Q: What does r2SCAN+rVV10 give for polar orthorhombic (Pca21) Hf0.5Zr0.5O2 with Nb on 12.5% of the cation sites and N on 6.25% of the anion sites (stress-free, one quasi-random Hf14Zr14Nb4O60N4 cell) (remark: not checked against measurements)?
A: The one third of the trace of the optical dielectric tensor is 5.35.

Task: estimate the PBEsol on HSE06 geometries result for a regular Si-Si bond with added F (charge -1; 0.4 Å into the Si from the interface; nearest its centre are Si at 0.7 Å, O at 1.1 Å and O at 1.9 Å) in a stack of SiO2 on Si(001) (model 3) (remark: atoms' shifts narrowly missed their lab check; one small model of the interface; the passivant doesn't stay bonded at the defect; the named bond stays whole, and another breaks).
Answer: initial-state Si 2p BE shift due to the defect for the atom with the higher of 2 distinct values 4.4 Å from its center -0.18 eV, defect-induced Si 2p BE shift in the initial-state approximation (one atom, 4.5 Å from the defect center) -0.26 eV, defect-induced O 1s BE shift in the initial-state approximation (one atom, 5.2 Å from the defect center) -0.58 eV, defect-induced O 1s BE shift in the initial-state approximation (one atom, 5.3 Å from the defect center) -0.17 eV, defect-induced O 1s BE shift in the initial-state approximation (one atom, 5.4 Å from the defect center) -0.65 eV and defect-induced Si 2p BE shift in the initial-state approximation (one atom, 6.0 Å from the defect center) -0.27 eV

Q: What does LAK + Landauer transport give for the C interstitial solute at the 22° (10 -9 -1 7)/(5 -11 6 7) asymmetric GB in hcp-Ru (site ranked 85 of 101 by stability with a machine-learned interatomic potential (1 = most stable), 0.84 solute atoms/nm²) (remark: the same calculation in r2SCAN missed its lab check on pure metals' clean boundaries)?
A: The impurity-induced excess boundary resistance (resistance × area) is 0.048 fΩ m², the area-specific resistance is 0.712 fΩ m², the average reflection probability R for electrons incident from the (10 -9 -1 7) grain is 52.6 %, the average reflection probability R for electrons incident from the (5 -11 6 7) grain is 53.7 % and the Landauer–Büttiker conductance per unit area is 0.7460 ×10¹⁵ S/m².

Q: What does r2SCAN+rVV10 give for the reaction Hf(MeCp)2Me(OMe) → Hf(MeCp)2(OMe)* + Me* (Hf(MeCp)2Me(OMe) = methoxo(methyl)bis(methylcyclopentadienyl)hafnium) on m-ZrO2(-111) hydroxylated with 4.5 bridging OH nm⁻² (surface cell area 1.33 nm²) (remark: this method missed its lab check on barriers)?
A: The transition-state energy relative to the separated reactants is -0.58 eV.

Task: estimate the RPBE-D3//r2SCAN+rVV10 result for SiH4 adsorbate on non-crystalline Ta2O5 with an areal density of 4.7 OH groups per nm² (undissociated, 0.79 molecules/nm²) (remark: not checked against measurements; one small patch, and a learned potential made the glass; the surface is metastable, as it has a lower form).
Answer: adsorption energy, negative when adsorption is favourable -0.38 eV

Task: estimate the r2SCAN + Landauer transport result for Cu substituting for Al at the Σ3 (111)[1-10] symmetric tilt grain boundary in CsCl-type RuAl (3.24 solute atoms per nm²) (remark: this method missed its lab check on pure metals' clean boundaries; may not be converged).
Answer: impurity-induced excess boundary resistance (resistance × area) -0.22 fΩ m², area-specific resistance 1.28 fΩ m², 1 − T̄ (T̄ = mean electron transmission probability) 64.0 % and Landauer–Büttiker conductance per unit area 0.4999 ×10¹⁵ S/m²

Q: What does ωB97M-V without VV10//ωB97X-D3(BJ) give for gaseous TiCp2Me2 (name: bis(cyclopentadienyl)dimethyltitanium) (remark: not checked against measurements)?
A: The rotationally averaged electronic polarisability in the static limit is 24.5 Å^3.

Task: estimate the PBE0-D3(BJ)//ωB97X-D3(BJ) result for dissociative electron capture by gaseous AlCl2(PH3) to give AlCl(PH3)⁻ and atomic chlorine (remark: not checked against measurements).
Answer: thermodynamic energy threshold E_thr at 0 K 3.16 eV